[MS1] PbTe2 (space group I4/mcm), (100) surface, 10.3 Å film: workfunction = 4.7 eV
[LAK] trititanium aluminide (space group No. 194), (101̄0)-oriented surface, thickness t = 9.9 Å: workfunction = 3.5 eV
[r2SCAN] Pt5Zn (space group P4/mmm), (101) surface, 10.7 Å film: workfunction = 5.0 eV
[SOGGA] titanium cobalt silicide (Ti₂Co₃Si) (space group No. 194), (101̄0)-oriented surface, thickness t = 8.3 Å: workfunction = 4.2 eV
[BEEF-vdW] Sc-Ni-Ag compound Sc₅NiAg₄, (110) surface slab, around 9 Å in thickness, indices relative to the ordered structure's axes: workfunction = 3.6 eV
[r²SCAN+D3(BJ)-ATM] Ti-Ir-Cu-Al compound TiIrCuAl (space group No. 216), (110)-oriented surface, thickness t = 6.4 Å: workfunction = 4.4 eV
[HSE06] calcium rhodium phosphide (CaRhP) (space group No. 198), (001)-oriented surface, thickness t = 12.3 Å: workfunction = 3.8 eV
[LDA] orthorhombic nickel germanide (space group No. 62), (001)-oriented surface, thickness t = 8.6 Å: workfunction = 4.5 eV